Calculated properties

crystal & symmetry & method & modulus of rigidity [GPa] & modulus of elasticity [GPa] \\
\hline
Pd$_{2}$ErSi$_{2}$ & I4/mmm, no. 139 & r2SCAN & 57 & 152 \\
ZrPt$_{8}$ & I4/mmm & r2SCAN & 84 & 228 \\
Cs$_{3}$GeTe$_{3}$ & C2/c & r²SCAN+rVV10 & 8 & 21 \\
Ca$_{16}$Cr$_{15}$TaO$_{48}$ & P$\bar{1}$ & r²SCAN+U & 107 & 271 \\
beta-yttrium trialuminide & - & PBEsol & 57 & 137 \\
Ba$_{3}$(BO$_{3}$)As & P6$_{3}$/mmc & r²SCAN+rVV10 & 31 & 77 \\
Ba$_{2}$NbO$_{4}$ & I4/mmm & r2SCAN & 55 & 143 \\
AuSc3O6 & P-1 & r²SCAN+rVV10 & 83 & 217 \\
Ba2Hf3S8 & C2/m & r²SCAN+rVV10 & 16 & 44 \\
Mn$_{16}$Rh$_{15}$AgSi$_{16}$ & Cm & r2SCAN & 74 & 192 \\
ZrIr & Cmcm & r2SCAN & 70 & 188 \\
GdRu$_{2}$Si & Cmcm & r2SCAN & 52 & 141 \\